Simulation summary

PBEsol run on K2TlIn3Br6 (C2) finished: calculated band-gap energy = 1.97 eV